DFT results

With r²SCAN, we obtain for TlBiP2S6 in P21 a max. polar LO freq. of 658 1/cm.
With r²SCAN, we obtain for Y6WO12 in R-3 a max. polar LO freq. of 698 1/cm.
Calculations on Ba2CrWO6 in I4/mmm with r2SCAN+U and HSE06 yield a max. polar LO freq. of 735 1/cm.
Calculations on BiTeO4 in Cc with r²SCAN yield a max. polar LO freq. of 749 1/cm.
Calculations on Ca2CuZn2As3 in P63/mmc with r²SCAN yield a max. polar LO freq. of 245 1/cm.
Calculations on CdBeTe2 in I-42d with r2SCAN and r2SCAN+rVV10 yield a max. polar LO freq. of 453 1/cm.
With r²SCAN, we obtain for TlAs2O6 in P-31m a max. polar LO freq. of 747 1/cm.
With r²SCAN, we obtain for Ho3CuGeS7 in P63 a max. polar LO freq. of 435 1/cm.